Simulation summary

Task: estimate the optB88-vdW//rev-vdW-DF2 result for the reaction Al(CH2CHCH2)I* → Al(CH2CHCH2)* + I* on Al/Ir-terminated IrAl(110) (remark: the same calculation in rev-vdW-DF2 missed its lab check; DFT didn't follow the whole path).
Answer: activation barrier relative to the adsorbed reactant 0.54 eV

Q: What does r2SCAN+rVV10//rev-vdW-DF2 give for the reaction MoH2(Cp)* → MoH(Cp)* + H* on Mo/N-terminated β-Mo2N(001) (remark: the same calculation in rev-vdW-DF2 missed its lab check)?
A: The activation barrier relative to the adsorbed reactant is 0.38 eV.

Q: What does rev-vdW-DF2 give for the reaction C2H6* → 2 CH3* on Ir(211) (remark: this method missed its lab check)?
A: The activation barrier relative to the adsorbed reactant is 1.40 eV and the transition-state energy referenced to the vapor-phase reactant is 1.01 eV.

Task: estimate the RPBE//rev-vdW-DF2 result for CH₂CCHCCH₂(ads) → CH₂CCHCCH(ads) + H(ads) on Al-terminated θ-phase CuAl₂(001).
Answer: activation barrier relative to the adsorbed reactant 1.17 eV

Task: estimate the RPBE//rev-vdW-DF2 result for the surface reaction N₂H₄(ad) → NH₂NH(ad) + H(ad) on ethylbenzene-modified Mo(110) (1.1 molecules nm⁻²) (1.75 nm² cell, PhEt: ethylbenzene).
Answer: activation barrier relative to the adsorbed reactant 0.60 eV and activation barrier for the back reaction starting from separately adsorbed products 1.77 eV

Task: estimate the RPBE//rev-vdW-DF2 result for *SiF₂CH₃ → *CH₃ + *SiF₂ on the Si-terminated (10-12) facet of NbSi₂.
Answer: activation barrier relative to the adsorbed reactant 1.02 eV

Task: estimate the optB88-vdW//rev-vdW-DF2 result for CHNH₂(a) → CHNH(a) + H(a) on HfN(100)-Hf/N (remark: the same calculation in rev-vdW-DF2 missed its lab check).
Answer: activation barrier relative to the adsorbed reactant 0.51 eV

Q: What does RPBE//rev-vdW-DF2 give for the reaction Al(N(CH3)2)(iPr-amd)* → Al(N(CH3)2)* + iPr-amd* on Al/Ni-terminated NiAl(110) (iPr-amd: N,N'-diisopropylacetamidinate) (remark: the saddle has no imaginary mode on a rigid slab; DFT didn't follow the whole path)?
A: The activation barrier relative to the adsorbed reactant is 1.68 eV.